Computed values

formula	space group	functional	ΔE_f [eV/atom]
ZrGe	Pnma	PET-MAD-S 1.6 (machine-learned potential)	-0.9